First-principles data

When a surface Ta atom (bonded to 5 N, and to Co of the adsorbate; 0.6 Å below the adsorbate-free surface's top heavy atom; one of 2 alike) beside intact adsorbed CoCp2 on clean c-TaN(100) with a distorted structure (coverage 0.65 per nm²) is calculated with PBEsol ΔSCF on r2SCAN+rVV10 geometries (remark: its lab check passed, but had no case like this; the thin slab distorts; the surface is metastable, as it has a lower form; partly dissociated, with a bond stretched by over 18%; the slab is probably too thin, so it may be 0.4 eV off), the Ta 4f7/2 relative binding energy (substrate line set to zero) is -0.22 eV.